{"formula": "Co1 Cu2 Ni1", "sg": "No. 156", "xc": "DFT-r2SCAN", "remark": "doubtful: it includes the strain energy of another functional's geometry", "E_f [eV/atom]": 0.06}
{"formula": "Al2 O8 Sb1 V1", "sg": "No. 156", "case": "2/2 superlattice", "xc": "MS2", "remark": "doubtful: it includes the strain energy of another functional's geometry", "E_f [eV/atom]": -2.35}
{"formula": "C1 Ge1 Pb4 Sn2", "sg": "No. 156", "case": "1/1 superlattice", "xc": "rSCAN", "remark": "doubtful: it includes the strain energy of another functional's geometry", "E_f [eV/atom]": 0.61}
{"formula": "Al1 As2 B1", "sg": "No. 156", "xc": "PET-OMat-S (machine-learned potential)", "E_f [eV/atom]": 0.00}
{"formula": "ordered In₀.₅Ga₀.₅S", "case": "nanosheet", "xc": "DFT (LDA)", "E_f [eV/atom]": -0.60}
{"formula": "ZrTiCl8", "sg": "P-1", "case": "2 + 2 superlattice", "xc": "MACE-MPA-0+D3(BJ) (machine-learned potential)", "E_f [eV/atom]": -1.88}
{"formula": "Al1 Ga1 Hg1 S4", "sg": "No. 82", "case": "1/1 superlattice", "xc": "MACE-MPA-0 (machine-learned potential)", "E_f [eV/atom]": -0.69}
{"formula": "ordered Hf₂.₅Ti₂.₅Nb", "sg": "No. 7", "case": "2/2 superlattice", "xc": "DFT-PBE", "E_f [eV/atom]": 0.07}
{"formula": "ordered ZnS₀.₅Se₀.₅", "sg": "No. 156", "xc": "DFT (LDA)", "E_f [eV/atom]": -0.78}
{"formula": "chalcopyrite AgGaSe₂", "xc": "DFT-r2SCAN", "E_f [eV/atom]": -0.54, "observed": "formation enthalpy = -239.4 kJ/mol (298 K, EMF)"}
{"formula": "Ni2 Rh1 Ru1", "sg": "No. 156", "xc": "DFT-PBE", "remark": "doubtful: it includes the strain energy of another functional's geometry", "E_f [eV/atom]": 0.12}
{"formula": "B1 C1 Hf1 Ti1", "sg": "No. 7", "case": "2/2 superlattice", "xc": "r²SCAN+rVV10", "remark": "doubtful: it includes the strain energy of another functional's geometry", "E_f [eV/atom]": -0.65}
{"formula": "Co1 Ni1 Si4", "sg": "No. 123", "xc": "DFT-PBEsol", "E_f [eV/atom]": -0.55}
{"formula": "ordered Ti₀.₅Hf₀.₅S₂", "sg": "No. 65", "xc": "PW91", "remark": "doubtful: it includes the strain energy of another functional's geometry", "E_f [eV/atom]": -1.41}
{"formula": "ordered Ga₀.₅Al₀.₅Sb₀.₅As₀.₅", "sg": "No. 8", "case": "4/4 superlattice", "xc": "PET-MAD-S 1.6 (machine-learned potential)", "E_f [eV/atom]": -0.36}
{"formula": "Ge2 La1 Pd2", "sg": "No. 139", "xc": "DFT-PBE", "E_f [eV/atom]": -0.85}